- tetragonal Mn<sub>2</sub>Co<sub>4</sub>In<sub>3</sub>Ga<sub>3</sub> (I4/mmm, tetragonal): rVV10 (remark: doubtful: it includes the strain energy of another functional's geometry) MnCo<sub>2</sub>Ga<sub>3</sub>–MnCo<sub>2</sub>In<sub>3</sub> mixing energy (P4/mmm endmembers as reference) 63.19 meV atom⁻¹
- tetragonal Mn<sub>2</sub>Co<sub>4</sub>In<sub>5</sub>Ga (I4/mmm, tetragonal): HSEsol (remark: doubtful) MnCo<sub>2</sub>Ga<sub>3</sub>–MnCo<sub>2</sub>In<sub>3</sub> mixing energy (P4/mmm endmembers as reference) 20.86 meV atom⁻¹